With DFT (r2SCAN), we obtain for the (010) surface of As6 Ca5 Sn2 (Pbam) a γ_surf of 0.66 J/m^2.
Calculations on the (10-14) surface of As2 Ni1 Zr2 (P63/mmc) (NM calculation) with DFT (r2SCAN) yield a γ_surf of 1.39 J/m^2.
Calculations on the (10-14) surface of Be1 Ca17 O27 Sr9 (R3m) with DFT (r2SCAN) yield a γ_surf of 1.18 J/m^2.
Calculations on the (11-20) surface of LuZnGaO4 (R3m) with DFT (r2SCAN) yield a γ_surf of 1.17 J/m^2.
Calculations on the (112) surface of Bi1 Ca1 Tl2 (P4/mmm) with r2SCAN+rVV10 yield a γ_surf of 0.56 J/m^2.
With DFT (r2SCAN), we obtain for the (11-24) surface of Al1 Sc1 Y1 (P63/mmc) a γ_surf of 1.18 J/m^2.
Calculations on the (120) surface of Al1 C1 N1 Si1 (Pmn21) with r2SCAN+rVV10 yield a γ_surf of 2.81 J/m^2.
With DFT (r2SCAN), we obtain for the (001) surface of Al1 Fe6 Ge1 (P4/mmm) a γ_surf of 1.95 J/m^2.
Calculations on the (100) surface of Al2Mo3O12 (Pbcn) with DFT (r2SCAN) yield a γ_surf of 0.37 J/m^2.
With r2SCAN+rVV10, we obtain for the (01-12) surface of Nb1 Ni2 Sc1 Sn2 (R3m) (NM calculation) a γ_surf of 2.04 J/m^2.
With DFT (r2SCAN), we obtain for the (100) surface of Co2 Ge1 (Pnma) a γ_surf of 1.44 J/m^2.
Calculations on the (11-21) surface of Hf1 Zr2 (P6/mmm) with DFT (r2SCAN) yield a γ_surf of 2.03 J/m^2.
With DFT (r2SCAN), we obtain for the (100) surface of RbPt4Si4 (I4/m) a γ_surf of 1.00 J/m^2.
With DFT (PBEsol), we obtain for the (001) surface of In1 Sb2 Se1 (P4/mmm) a γ_surf of 0.39 J/m^2.
Calculations on the (010) surface of Ga11 Mn1 Se30 (P1) with r2SCAN+rVV10 yield a γ_surf of 0.15 J/m^2.
Calculations on the (105) surface of Ta4 W3 (I4/mmm) with DFT (r2SCAN) yield a γ_surf of 3.17 J/m^2.
With DFT (r2SCAN), we obtain for the (01-15) surface of Fe1 Ni1 Sb2 Zr2 (R3m) (NM calculation) (remark: may be polar) a γ_surf of 1.83 J/m^2.
Calculations on the (102) surface of Ag16 B15 In1 Se32 (I-4) with DFT (r2SCAN) yield a γ_surf of 0.25 J/m^2.
Calculations on the (110) surface of Cu2 Ga2 S3 Se1 (C2) with r2SCAN+rVV10 yield a γ_surf of 0.69 J/m^2.
Calculations on the (21-31) surface of O12 Te1 Y6 (R-3) with DFT (r2SCAN) yield a γ_surf of 1.18 J/m^2.
Calculations on the (211) surface of Au1 Ge32 Si31 (P-43m) with DFT (r2SCAN) yield a γ_surf of 1.31 J/m^2.
Calculations on the (10-10) surface of Zr2Fe12P7 (P-6) with DFT (r2SCAN) yield a γ_surf of 1.85 J/m^2.
With DFT (r2SCAN), we obtain for the (11-1) surface of Cs12 Ga1 Hg12 Sb11 Se36 (Cm) (remark: perhaps lowered by a distortion) a γ_surf of 0.13 J/m^2.
With DFT (r2SCAN), we obtain for the (001) surface of Cu1 Li1 Se4 Tl2 (I-4) a γ_surf of 0.41 J/m^2.